Computed values

We ran HSE06 on clinopyroxene MgGeO3 (C2/c) (temperature: 300) and found that its lattice thermal conductivity along the c axis at 300 K (BTE, HSE06) is 14.20 W m-1 K-1.
When LiGe2Te3 (Pnma) is calculated with r²SCAN+rVV10, the modulus of elasticity in shear is 18 GPa and the Young's modulus is 44 GPa.